As2Se3 (C2/m), interstitial Ni | DD-RSH-CAM (remark: this charge state isn't settled) | r_min(Ni–Se), charge state q = +2 2.59 Å